formula  case  functional  remark  log10 uptake-rate ratio, Ru(0001) over HfO₂, at 150 °C (lower bound)  log10 uptake-rate ratio, Ru(0001) over HfO₂, at 250 °C (lower bound)  upper bound of log_10(r_Ru(0001)/r_HfO₂), r = uptake rate, at 150 °C  upper bound of log_10(r_Ru(0001)/r_HfO₂), r = uptake rate, at 250 °C
bare Ru(0001) as against amorphous HfO₂ with 6.7 × 10¹⁴ OH/cm²  initial uptake of tetrakis(dimethylamido)hafnium after the inhibitor (dimethylamino)trimethylsilane (100 Pa; a full layer wherever it stays), partial pressure of the precursor: 10 Pa  transition-state theory on rev-vdW-DF2//r2SCAN+rVV10 (no better than guessing on published processes)  this method missed its lab check on sticking probabilities; first steps on ideal surfaces, not a film's selectivity; one patch of a glass that a learned potential made; the limits are for a further step that takes 1 s or no time; this approach missed its lab check on selectivity; uptake on HfO2 is rough; uptake on Ru(0001) may be too high  -8.5  -6.7  4.5  3.6